DFT results

Calculations on the (011) surface of Zr35TiNi11BiN12 in Pmm2 (no spin) with DFT-r2SCAN yield a surface energy of 1.86 J/m².
With DFT-r2SCAN, we obtain for orthorhombic VFeB₆ in Pmmn a bulk modulus of 275 GPa.
With DFT-r2SCAN, we obtain for tetragonal Cs₂Zr₁₁Al₃Sb₂ in I4/mmm a net magnetic moment of 0.00 μB per atom.
Calculations on hexagonal ordered Zr₂W₁.₅Mo₁.₅Re in P6̄m2 with DFT-r2SCAN yield a net magnetic moment of 0.00 μB per atom.